DFT results

formula  space group  case  theory  remark  result
orthorhombic Pt2Mo  No. 71  (100) plane strained biaxially by -0.8%  r2SCAN+SOC  -  N(E) within ~0.2 eV of EF 0.602 states/eV per atom; Fermi-surface average of vF 5.102 10⁵ m/s; strain energy Es 3.408 meV atom⁻¹; mean in-plane stress σ∥ (positive = tensile) -4.597 GPa
hexagonal Co2Ru3Mo  No. 187  -  HISS  doubtful; without LO-TO splitting  ω_max(Γ) 296 cm⁻¹